Simulation summary

palladium silver telluride Pd<sub>5</sub>Ag<sub>2</sub>Te [I4mm, tetragonal] / DFT (LDA) / calculated VBM–CBM gap: 0.00 eV